{"formula": "Ta4Ru2NiPdSn4", "sg": "I-4", "xc": "r²SCAN+rVV10", "E_mix (ref. Ta₂RuNiSn₂ and Ta₂RuPdSn₂, both I-42d) [meV per atom]": 2.792}